Computed values

Compound  Symmetry  Theory  Result
rhombohedral AsSbSe2Te  R3m  r2SCAN+rVV10  ⟨ωph⟩ 107 cm⁻¹; θD (from mean phonon frequency) 206 K; width of the widest forbidden frequency range between phonon bands 0 cm⁻¹; zero-point vibrational energy (ZPVE) 20.0 meV atom⁻¹; cv at 298 K 0.252 J/(g K)
P2TeSe6  R3  r2SCAN+rVV10  mean phonon frequency ⟨ω⟩ for P atoms 366 cm⁻¹; mean phonon frequency ⟨ω⟩ for Te atoms 109 cm⁻¹; mean phonon frequency ⟨ω⟩ for Se atoms 124 cm⁻¹
monoclinic As2In2ORb2  C2/m  r2SCAN+rVV10  mean phonon frequency ⟨ω⟩ for Rb atoms 77 cm⁻¹; mean phonon frequency ⟨ω⟩ for In atoms 133 cm⁻¹; mean phonon frequency ⟨ω⟩ for As atoms 144 cm⁻¹; mean phonon frequency ⟨ω⟩ for O atoms 292 cm⁻¹
monoclinic F4MnZn  P21/c  r2SCAN+U  mean phonon frequency ⟨ω⟩ for Zn atoms 188 cm⁻¹; mean phonon frequency ⟨ω⟩ for Mn atoms 202 cm⁻¹; mean phonon frequency ⟨ω⟩ for F atoms 274 cm⁻¹